First-principles data

Q: What does r2SCAN give for near-interface V_O, a-Al₂O₃ on bixbyite In₂O₃(001) (0.0 Å into the bixbyite In2O3 from interface 1, total charge +1, reaction: H in the O vacancy → the vacancy + H on a nearby anion) (remark: one path at one site in one model; the products have a lower arrangement; only H's modes are counted; not checked against measurements)?
A: The zero-point correction to the forward barrier (with hydrogen) is -0.044 eV, the zero-point correction to the forward barrier (with deuterium) is -0.031 eV, the zero-point correction to the reverse barrier (with hydrogen) is -0.172 eV, the zero-point correction to the reverse barrier (with deuterium) is -0.121 eV, the zero-point correction to the reaction energy (with hydrogen) is 0.128 eV and the zero-point correction to the reaction energy (with deuterium) is 0.090 eV.

Q: What does TASK on r2SCAN geometries give for SnO2 (P42/mnm) with Sb on 6.25% of the Sn sites (1.7×10²¹ cm⁻³) (periodic array of neutral dopants, at the undoped r2SCAN lattice, no spin-orbit coupling) (remark: not checked against measurements)?
A: The shift of the valence band edge on doping (aligned at the host's cores) is -0.065 eV, the spectral weight kept by the valence band edge is 99 %, the share of the valence band edge on Sb is 0.0 %, the shift of the conduction band edge on doping (aligned at the host's cores) is -0.319 eV, the spectral weight kept by the conduction band edge is 96 % and the share of the conduction band edge on Sb is 8.8 %.

Task: estimate the r2SCAN + Boltzmann transport with electron-phonon scattering result for B2 LaMg in No. 221 (remark: this method missed its lab check on Hall coefficients for a constant mean free path; the phonons aren't converged).
Answer: ordinary weak-field Hall coefficient at 295 K (negative if electron-like) -1.70 ×10⁻¹⁰ m³/C and phonon-limited Hall mobility at 295 K 2.8 cm²/(V s)

Q: What does r2SCAN give for wurtzite-type GaN with yttrium substituted on 8.33% of the cation sites ((0001) film at +2% biaxial strain, one quasi-random Ga44Y4N48 cell) (remark: not checked against measurements)?
A: The electromechanical coupling kt² is 5.3 %.

Q: What does r2SCAN with a full core hole give for an O atom (neighbours Ga at 1.79 Å (which has 4 O), Zn at 1.90 Å (5 O), Zn at 2.05 Å (5 O)) in amorphous form of InGaZnO₄ (defect-free, quenched sample 3, 1 eV broadening, energy scale calibrated to ZnO's measured peak) (remark: such values missed their lab check; a learned potential made the glass)?
A: The onset of the O K-edge absorption (where the cross-section reaches 0.25 Mb) is 531.82 eV, the centroid of the O K-edge absorption (over 528 to 548 eV) is 538.82 eV, the peak energy of the O K-edge absorption (1st of 4 peaks) is 534.2 eV, the peak energy of the O K-edge absorption (2nd of 4 peaks) is 539.0 eV, the peak energy of the O K-edge absorption (3rd of 4 peaks) is 542.9 eV and the peak energy of the O K-edge absorption (4th of 4 peaks) is 544.9 eV.

Task: estimate the PBE0-D3(BJ)//ωB97X-D3(BJ) result for the gas-phase dissociative electron attachment e⁻ + Ta(O)H(OiPr)2 → TaO(OiPr)2⁻ + H (remark: not checked against measurements).
Answer: thermochemical threshold energy at 0 K 2.49 eV

Task: estimate the ωB97M-V/C-PCM//B3LYP-D4 result for the aqueous cleavage of the Ge-H bond of GeH(GeH3)2-H (a cluster model of germanium) by F⁻ with NH4⁺ (3 further explicit waters, etchant at 1 mol/L, its parts already together, direct path with no adduct) (remark: this method missed its lab check; ωB97M-V's barriers for Ge and SiGe are far above those from measured etch rates).
Answer: Gibbs energy barrier at 25 °C (largest rise from the reactants or any minimum reached first) 163.6 kJ/mol and log10 of the Eyring rate per bond in s⁻¹ (25 °C, 1 mol/L of preassociated etchant) -15.9

Task: estimate the LAK on r2SCAN geometries result for an O atom (bonded to 4 In at 2.14 to 2.45 Å) in a-In–Ga–Zn–O with cation ratio In:Ga:Zn = 5:1:3 (defect-free, quenched sample 4) (remark: such values missed their lab check; a learned potential made the glass; the sign means little, as η is near 1).
Answer: quadrupole coupling C_Q of ¹⁷O -2.25 MHz